Computed values

| Compound | Case | Theory | Result |
|---|---|---|---|
| zinc blende ZnSe | C substituting for Se (C_Se) | DD-RSH-CAM | distance between C and its nearest neighbor Zn in the 0 charge state 2.08 angstrom; off-centre displacement of the C atom at charge 0 0.10 angstrom; distance between C and its nearest neighbor Zn in the -1 charge state 2.01 angstrom; off-centre displacement of the C atom at charge -1 0.11 angstrom; distance between C and its nearest neighbor Zn in the -2 charge state 1.96 angstrom; off-centre displacement of the C atom at charge -2 0.02 angstrom |
| cubic zinc telluride | interstitial C atom (C_i) | DD-RSH-CAM | distance between C and its nearest neighbor Zn in the +2 charge state 1.94 angstrom; distance between C and its nearest neighbor Zn in the +1 charge state 1.92 angstrom; distance between C and its nearest neighbor Zn in the 0 charge state 1.96 angstrom; distance between C and its nearest neighbor Zn in the -1 charge state 1.92 angstrom; distance between C and its nearest neighbor Zn in the -2 charge state 1.96 angstrom |